Calculated properties

Crystal	Symmetry	Case	Functional	Remark	Result
trigonal intermetallic FeCo3Ni8	P-31m	-	r²SCAN	-	density of states within about 0.4 eV of the Fermi level 0.927 states/eV per atom; spin polarisation near the Fermi level -69.93 %; largest spin moment on one atom 3.041 μB
trigonal intermetallic BaSrZn2Sn2	P-3m1	neutral zinc on the tin site, cell size N_atoms = 24	LDA	-	density of states within about 0.4 eV of the Fermi level 0.357 states/eV per atom
tetragonal intermetallic Mg5AgSn4	P4/mmm	neutral magnesium on the tin site (site 1 of 2), cell size N_atoms = 40	PBEsol+D3(BJ)	-	density of states within about 0.4 eV of the Fermi level 0.421 states/eV per atom
tetragonal intermetallic TiMnGa4	P4/mmm	niobium-on-titanium substitution, sublattice concentration 1/4	HISS	-	density of states within about 0.4 eV of the Fermi level 0.184 states/eV per atom
monoclinic iron hafnium silicide Fe2Hf3Si4	C2/m	neutral iron on the silicon site (next to 1 Fe and 2 Si), cell size N_atoms = 36	MVS	doubtful: the cells may be in different spin or electronic states, so their differences needn't come from the stated change	density of states within about 0.4 eV of the Fermi level 0.541 states/eV per atom; net spin moment of the cell 12.54 μB
tetragonal Ti2FePt2CuAl2	P-4m2	silver-on-copper substitution, sublattice concentration 1/4	r2SCAN+rVV10	-	density of states within about 0.4 eV of the Fermi level 0.473 states/eV per atom; spin polarisation near the Fermi level 9.71 %; net spin moment of the cell 7.056 μB; largest spin moment on one atom 2.141 μB
NpCo2Si2	I4/mmm	Al substituting for Co, 10% Al	GGA-PBEsol	not the ground state	density of states within about 0.4 eV of the Fermi level 1.669 states/eV per atom; spin polarisation near the Fermi level 59.98 %; net spin moment of the cell 18.42 μB; largest spin moment on one atom 3.130 μB
Hf3Ta3NbC7	P1	Cl substituting for C (site 4 of 7), 1 in 14	r²SCAN	-	density of states within about 0.4 eV of the Fermi level 0.282 states/eV per atom
hexagonal zirconium gallium carbide Zr4GaC3	P6_3/mmc	neutral gallium on the zirconium site (6-fold site), cell size N_atoms = 48	HSE06	-	density of states within about 0.4 eV of the Fermi level 0.184 states/eV per atom
Ti7VC4	R3m	neutral C vacancy (next to 6 Ti), 24-atom cell	HSE06	-	density of states within about 0.4 eV of the Fermi level 0.515 states/eV per atom
tetragonal intermetallic YInAl2	P4/mmm	-	GGA-PBEsol	-	density of states within about 0.4 eV of the Fermi level 0.361 states/eV per atom
MgLaPdSi2	I-4m2	neutral H interstitial, 25-atom cell	AM05	-	density of states within about 0.4 eV of the Fermi level 0.258 states/eV per atom